Ti(C6H6)(NH3)* dissociation into Ti(NH3)* and C6H6* on the N/Ti-terminated TiN(100) surface; RPBE//rev-vdW-DF2; barrier height from the adsorbed reactant to the transition state: 1.45 eV
amorphous-phase InGaZnO4, O atom (bonded to 2 In and 1 Ga; 3.32 Å from the defect) at interstitial H (charge +1; as a hydroxyl; nearest metals In at 2.4 Å, In at 2.6 Å, Ga at 2.9 Å, In at 3.0 Å and Ga at 3.1 Å); LAK on r2SCAN geometries (remark: such values missed their lab check; a learned potential made the glass); ¹⁷O quadrupole coupling constant (C_Q): 4.20 MHz
[Zn(C2H2O2S)(H2O)4] species in an aqueous medium, octahedral, singlet, ligand bound by 1 carboxyl O and 1 thiol S; ligand, in any protonation state: thioglycolate; B3LYP-D4/C-PCM with 12 explicit outer waters; mean Zn–O_carboxyl distance: 2.105 Å; mean bond length from Zn to the ligand's thiol S: 2.409 Å; mean bond length ⟨Zn–Ow⟩: 2.193 Å; number of hydrogen bonds donated to outer-sphere water molecules: 8; count of accepted hydrogen bonds from outer-sphere water: 7
the gas-phase reaction SiF3Br → SiF2Br + F; a collision-limit estimate on r2SCAN-D4//PBE0-D3(BJ) (remark: not checked against measurements); common logarithm of an upper bound on the high-pressure-limit rate constant in s⁻¹ at 200 °C: -53.1; common logarithm of an upper bound on the high-pressure-limit rate constant in s⁻¹ at 300 °C: -40.7; common logarithm of an upper bound on the high-pressure-limit rate constant in s⁻¹ at 400 °C: -32.0
neutral He atom interacting with a neutral Li atom in vacuum, lowest electronic state found, unrestricted calculation; scalar-relativistic r2SCAN; expectation value of the total spin-squared operator S² at r = 1.2 Å: 0.75; expectation value of the total spin-squared operator S² at r = 1.3 Å: 0.75; expectation value of the total spin-squared operator S² at r = 1.4 Å: 0.75; expectation value of the total spin-squared operator S² at r = 1.5 Å: 0.75; expectation value of the total spin-squared operator S² at r = 1.6 Å: 0.75; expectation value of the total spin-squared operator S² at r = 1.8 Å: 0.75
hydroxylated m-ZrO2(-111) slab carrying 4.5 bridging OH per nm², reaction Ru(chd)(CO)3 → RuC9H8O3* (in which its C bonds to the surface's O; Ru(chd)(CO)3 = tricarbonyl(1,3-cyclohexadiene)ruthenium), lateral cell area: 1.33 nm²; HSE06-D3(BJ)//r2SCAN+rVV10 (remark: r2SCAN+rVV10 missed its lab check on barriers); activation barrier from the adsorbed state: 1.00 eV; transition-state energy referenced to the reactants at infinite separation: 0.00 eV
non-crystalline In–Ga–Zn oxide with [In]:[Ga]:[Zn] = 1:1:4, metal with a share of the trapped electrons at an O vacancy (charge 0); LAK ΔSCF on r2SCAN geometries (remark: not checked against measurements; a learned potential made the glass; some sites may ionize in a larger cell); average In 3d chemical shift at 6 indium sites from the mean indium binding energy in the defect-free film: -0.34 eV; min. ΔBE(In 3d) (6 In sites, vs. mean In BE of the defect-free film): -0.82 eV; maximum ΔEB(In 3d) over 6 In-occupied sites, referenced to the mean for In in the defect-free film: 0.25 eV; dispersion (1 s.d.) of indium 3d core-level shifts among the 6 such sites occupied by indium: 0.35 eV
SiBr2Cl2* → SiBr2Cl* + Cl* on the Si-terminated tetragonal MoSi2(112) surface; harmonic transition-state theory on rev-vdW-DF2 (remark: this method missed its lab check on barriers); decadic logarithm of the forward rate coefficient in s⁻¹ at 200 °C: 6.6; decadic logarithm of the forward rate coefficient in s⁻¹ at 300 °C: 7.9; decadic logarithm of the forward rate coefficient in s⁻¹ at 400 °C: 8.7; log10 kb (s⁻¹ per site, unit coverages) at 300 °C: -5.5; log10 of the reaction probability per gas-surface collision at 300 °C: -5.2
NiSi2 [Fm-3m], at the r2SCAN equilibrium geometry; HSE06 + Boltzmann transport with a constant mean free path (remark: not checked against measurements); Δρ⊥/ρ0 (orbital, averaged over three axes, Bλ = 100 T·nm): 1.0 %; Δρ⊥/ρ0 (orbital, averaged over three axes, Bλ = 1000 T·nm): 34 %; three-axis-averaged longitudinal orbital magnetoresistance at Bλ = 100 T·nm: 0.65 %; three-axis-averaged longitudinal orbital magnetoresistance at Bλ = 1000 T·nm: 12 %
OH-covered amorphous SiO2 (4.1 nm⁻²), etch step (*O)2Si(OH)2 + HCl(g) → (*O)SiCl(OH)2 + *OH (HCl breaking the Si-O back bond), at one SiO₄ unit with initial-state Si–O distances of 1.60, 1.63, 1.64 and 1.64 Å, lateral cell area 1.45 nm²; ωB97M-V//r2SCAN+rVV10 (remark: not checked against measurements; one patch of a glass that a learned potential made; one site of one small amorphous model; the surface is metastable, as it has a lower form); adsorption energy E_ads prior to reaction, with negative values for exothermic adsorption: -0.32 eV; reaction energy relative to the separated reactants: 0.05 eV; energy change of reaction from isolated reactants to product, best site found: -0.14 eV
clean Rh(111) surface, C atom (bonded to 2 C and 2 Co) of intact adsorbed dicobalt hexacarbonyl tert-butylacetylene, adsorbed at an areal density of 1.01/nm²; r2SCAN+rVV10 (remark: at best metastable, as a reacted form is lower); shortest C–C bond length: 1.33 Å; maximum C–C bond length: 1.51 Å; shortest C-Co bond distance: 2.01 Å; longest C-Co bond distance: 2.02 Å; Δz above the uppermost heavy atom of the adsorbate-free surface: 3.7 Å
clean W(110) surface, (cyclopentadienyl)trimethoxohafnium adsorbed, 1.13 nm² supercell, gas pressure 10 Pa; transition-state theory on r2SCAN+rVV10; log10 θeq of the intact molecule at 250 °C, neglecting reactions: 0.0